Computed values

AlMe2Cl adsorbed on fluorinated rutile GeO2(110), with 5.6 terminal F and 5.6 bridging F per nm², coverage 0.93 per nm², reacted: AlC2H6FCl (with F from the surface, on F), 1 Al-C bond opened and 1 C-C bond formed by r²SCAN+rVV10 (remark: not checked against measurements; electrons probably enter the slab's conduction band, so it's sensitive to the cell and method; depends on the slab's thickness; counts from the monomer, though the vapour can be largely dimers; other products may be lower) => reactive adsorption energy from the gas (negative if exothermic) -1.50 eV
HCHO adsorbate on the clean (111) surface of iridium, coverage 0.98 per nm², reacted: split into CHO (on Ir) and H (on Ir), 1 C-H bond opened by RPBE (remark: the same calculation in r2SCAN+rVV10 missed its lab check; other products may be lower) => reactive adsorption energy from the gas (negative if exothermic) -0.78 eV
Hf(OiPr)4 adsorbed on dried amorphous SiO2, with strained, exposed Si and 1.4 free OH per nm², coverage 0.34 per nm², reacted: split into HfC9H21O3 (on O and Si) and C3H7O (on Si), 1 Hf-O bond opened by r²SCAN+rVV10 (remark: this method missed its lab check; one small patch, and a learned potential made the glass; counts from the monomer, though the vapour can be largely dimers; the surface is metastable, as it has a lower form; other products may be lower) => reactive adsorption energy from the gas (negative if exothermic) -5.10 eV
CF$_3$ on 1 ML fcc-site H preadsorbed on Ru(0001), coverage 0.99 per nm², reacted: CHF3 (with H from the surface, unbound) by r²SCAN+rVV10 (remark: not checked against measurements; other products may be lower) => reactive adsorption energy from the gas (negative if exothermic) -1.98 eV
AlMe3 adsorbed on bare rutile TiO2(110), coverage 0.87 per nm², reacted: split into AlCH3 (on O) and C2H6 (unbound), 2 Al-C bonds opened and 1 C-C bond formed by rev-vdW-DF2//r²SCAN+rVV10 (remark: not checked against measurements; depends on the slab's thickness; counts from the monomer, though the vapour can be largely dimers; other products may be lower) => reactive adsorption energy from the gas (negative if exothermic) -3.25 eV
octafluorocyclobutane adsorbed on bare cubic TaN(100), distorted, coverage 0.65 per nm², reacted: split into C4F6 (on Ta) and 2 × F (on Ta), 2 C-F bonds opened by rev-vdW-DF2 (remark: the same calculation in r2SCAN+rVV10 missed its lab check; the thin slab distorts; the surface is metastable, as it has a lower form) => reactive adsorption energy from the gas (negative if exothermic) -4.77 eV
SiH$_2$Cl$_2$ adsorbed on the hydroxylated bixbyite In$_2$O$_3$ (111) surface (3.4 bridging OH nm⁻²), coverage 0.56 per nm², reacted: split into SiHCl2 (on O) and H (on O), 1 Si-H bond opened by RPBE-D3//r²SCAN+rVV10 (remark: not checked against measurements; electrons probably enter the slab's conduction band, so it's sensitive to the cell and method; other products may be lower) => reactive adsorption energy from the gas (negative if exothermic) -1.60 eV
butanal adsorbed on Si(100)-(2×1), with one H on each dimer atom, coverage 0.85 per nm², reacted: C4H9O (with H from the surface, on Si) by HSE06-D3//r²SCAN+rVV10 (remark: not checked against measurements; other products may be lower) => reactive adsorption energy from the gas (negative if exothermic) -1.96 eV
HCl on an amorphous InGaZnO$_4$ film surface with [OH] = 6.9 nm⁻², coverage 0.86 per nm², reacted: split into Cl (on In) and H (on O), 1 Cl-H bond opened by rev-vdW-DF2//r²SCAN+rVV10 (remark: not checked against measurements; one small patch, and a learned potential made the glass; the surface is metastable, as it has a lower form; other products may be lower) => reactive adsorption energy from the gas (negative if exothermic) -1.40 eV
Hf(MeCp)2Me(OMe) adsorbed on bare α-MoO3(010), coverage 0.77 per nm², reacted: split into HfC13H17O (on O) and CH3 (on O), 1 Hf-C bond opened by HSE06-D3//r²SCAN+rVV10 (remark: not checked against measurements; electrons probably enter the slab's conduction band, so it's sensitive to the cell and method; other products may be lower) => reactive adsorption energy from the gas (negative if exothermic) -1.81 eV
NH3 adsorbed on GaN(0001), with OH on three in four of the top Ga atoms and H2O on the rest, coverage 0.95 per nm², reacted: NH4 (with H from the surface, unbound) by rev-vdW-DF2//r²SCAN+rVV10 (remark: not checked against measurements; the slab has an unscreened polarization field; the surface is metastable, as it has a lower form; other products may be lower) => reactive adsorption energy from the gas (negative if exothermic) -0.92 eV
H2O2 adsorbed on 4H-SiC(0001), with one H on each top Si atom, coverage 1.02 per nm², reacted: split into OH (with H from the surface, on Si) and OH2 (unbound), 1 O-O and 1 O-H bonds opened and 1 O-H bond formed by rev-vdW-DF2//r²SCAN+rVV10 (remark: not checked against measurements; other products may be lower) => reactive adsorption energy from the gas (negative if exothermic) -4.67 eV
C$_2$H$_4$ on Si$_{0.5}$Ge$_{0.5}$(100)-(2×1):H, one H on every dimer atom, coverage 0.82 per nm², reacted: C2H5 (with H from the surface, on Si) by r²SCAN+rVV10 (remark: not checked against measurements; one random arrangement of the alloy; other products may be lower) => reactive adsorption energy from the gas (negative if exothermic) -1.64 eV
atomic O adsorbed on hydroxylated rutile SnO2(110), with 4.7 terminal OH and 4.7 bridging OH per nm², coverage 0.78 per nm², reacted: O2H (with OH from the surface, on Sn) by r²SCAN+rVV10 (remark: not checked against measurements; depends on the slab's thickness; other products may be lower) => reactive adsorption energy from the gas (negative if exothermic) -1.92 eV
1,3-dimethylimidazol-2-ylidene adsorbed on bare Cu2O(111), coverage 0.81 per nm², reacted: C5H8N2O (with O from the surface, unbound) by HSE06-D3//r²SCAN+rVV10 (remark: other products may be lower) => reactive adsorption energy from the gas (negative if exothermic) -2.80 eV
SiMe3(OEt) adsorbed on bare monoclinic WO3(001), coverage 0.92 per nm², reacted: split into SiC4H11O (on O) and CH3O (with O from the surface, unbound), 1 Si-C bond opened by RPBE-D3//r²SCAN+rVV10 (remark: not checked against measurements; electrons probably enter the slab's conduction band, so it's sensitive to the cell and method; other products may be lower) => reactive adsorption energy from the gas (negative if exothermic) -0.98 eV